1. MgBiO3 (R-3), (11-20) surface, 5.6 Å film: HISS+SOC computed smallest direct gap 3.721 eV
2. MoSTe (Pmmn), sheet, 1 layer: rVV10 electron affinity 4.16 eV
3. SnIn₆Ba₂ (P-3m1), (11-20) slab, 13.5 Å film: SG4 density of states within about 0.2 eV of the Fermi level 0.451 states/eV per atom
4. Cu₄Pd₄Pt (I4/mmm), point defect V_{Cu}⁰, 27-atom cell: r2SCAN density of states within about 0.4 eV of the Fermi level 0.950 states/eV per atom
5. Ta₄SrO₁₁ (P6₃22), point defect Zr_{Ta} (site 2 of 2), 1 in 8: HSE06 computed widest gap near the Fermi level 2.898 eV, computed gap between filled and empty levels 1.974 eV, net spin moment of the cell 1 μB, largest spin moment on one atom 0.444 μB
6. AlLuHF₅ (I4mm): PBEsol+D3(BJ) mean electron mass 2.90 m_e
7. ordered BeSnP₀.₅As₁.₅ (C2): r2SCAN mean electron mass 0.31 m_e
8. antifluorite Li₂O, point defect Hf_{Li}, 1 in 32: r2SCAN (remark: doubtful: it includes the strain energy of another functional's geometry) substitution energy 6.77 eV
9. Fr8HfZrTe8 (Amm2): PBEsol volume 51.2 Å³/atom
10. TaCs₂F₂Br₄ (C2/m), (110) slab, 12.2 Å film: r2SCAN mean distance to the nearest neighbour 2.517 Å, distance between the film's outermost nuclei 9.723 Å, shortest distance between two atoms 1.913 Å
11. SnPb₄SSe₄ (C2/m): r2SCAN lattice constant a 14.32 Å, lattice constant b 4.317 Å, lattice constant c 10.58 Å, density 7.559 g/cm³, mean distance to the nearest neighbour 3.013 Å, β of the conventional cell 119.5 °
12. ZrNa₂Cl₆ (R-3), sheet, 4 layers: HSEsol ionization energy 8.93 eV
13. Bi₄Ag₃MgSr₂ (C222), point defect Hf_{Sr}, 1 in 6: mBEEF density of states within about 0.4 eV of the Fermi level 0.215 states/eV per atom
14. NaCu3V4O12 (Im-3), Ni substituting for Cu, 1 in 6: PBEsol density of states within about 0.4 eV of the Fermi level 0.416 states/eV per atom, spin polarisation near the Fermi level -8.61 %, net spin moment of the cell 0.621 μB, largest spin moment on one atom 0.363 μB
15. ordered In₀.₂₅Ga₀.₇₅P₀.₇₅Sb₀.₂₅ (P3m1), (11-20) slab, 10.1 Å film: LDA (remark: doubtful: it includes the strain energy of another functional's geometry) surface energy 0.61 J/m2
16. double perovskite OsFeCa₂O₆, (010) slab, 8.3 Å film: r2SCAN+rVV10 largest spin moment on one atom 3.942 μB